Computed values

1. Cu$_5$Pd$_6$V in No. 65: DFT-r2SCAN elastic constant (C44) 97.1 GPa, elastic constant (C55) 102 GPa, elastic constant (C66) 56.9 GPa